First-principles data

The neutral aluminum vacancy (next to 2 As and 2 P) in ordered AlP0.5As0.5 in C2 (36 atoms per supercell) was studied in DFT-LDA (remark: doubtful: the cell, or its vacuum, may be too small for this result), where its total magnetic moment per cell equals 0.951 μB and its largest single-site spin moment (m_max) equals 0.201 μB.
Within r2SCAN+D4, Bi substituting for S (site 2 of 4) in SrB2S4 in Cc (1 in 24) is found to have a total magnetic moment per cell of 1 μB.
Within r2SCAN meta-GGA, I substituting for Te in Ag2ZnSnS3Te in P1 (1 in 5) (remark: doubtful: the moment doesn't fit the electron count, so bands are partly filled on this k-mesh) is found to have a total magnetic moment per cell of 0.750 μB and a largest single-site spin moment (m_max) of 0.141 μB.
A substitutional selenium impurity at the oxygen site (site 2 of 3) in SrVP2O8 in C2/m (1-in-24 replacement) was studied in r2SCAN meta-GGA, where its total magnetic moment per cell equals 3 μB and its largest single-site spin moment (m_max) equals 0.874 μB.
A substitutional arsenic impurity at the selenium site (next to 1 Ga and 3 V) in V3CoGaSe8 in R3m (1-in-16 replacement) was studied in MS-PBEl, where its total magnetic moment per cell equals 9.001 μB and its largest single-site spin moment (m_max) equals 1.419 μB.
Within HSE06 hybrid DFT, the neutral silver vacancy in CsAgCl2 in P4/nmm (32 atoms per supercell) (remark: doubtful) is found to have a total magnetic moment per cell of 1 μB.
A substitutional copper impurity at the magnesium site in MgZrN2 in Pnma (1-in-8 replacement) was studied in DFT (PBEsol), where its total magnetic moment per cell equals 1 μB and its largest single-site spin moment (m_max) equals 0.408 μB.
Within DD-RSH-CAM, the neutral hydrogen vacancy in LiAcSbH in P3m1 (32 atoms per supercell) is found to have a total magnetic moment per cell of 1 μB and a largest single-site spin moment (m_max) of 0.056 μB.
The neutral antimony vacancy (next to 3 Ga and 1 In) in ordered In0.4Ga0.6P0.2Sb0.8 in Cm (30 atoms per supercell) was studied in HSE06 hybrid DFT (remark: doubtful), where its total magnetic moment per cell equals 1 μB.
Mg substituting for Sn in rutile SnO2 in P42/mnm (1 in 8) was studied in DFT (PBEsol) (remark: doubtful: the moment doesn't fit the electron count, so bands are partly filled on this k-mesh), where its total magnetic moment per cell equals 1.654 μB and its largest single-site spin moment (m_max) equals 0.191 μB.
Within r2SCAN meta-GGA, Co substituting for Ge in ZnGeO3 in Pnma (1 in 8) (remark: doubtful: the run may have ended in a false, metastable or unconverged electronic or spin state) is found to have a total magnetic moment per cell of 5 μB and a largest single-site spin moment (m_max) of 3.200 μB.
Within DFT-LDA, a neutral Cd vacancy (site 2 of 4) in MgCd2S3 in Cm (36-atom cell) (remark: doubtful: the moment doesn't fit the electron count, so bands are partly filled on this k-mesh) is found to have a total magnetic moment per cell of 1.563 μB and a largest single-site spin moment (m_max) of 0.162 μB.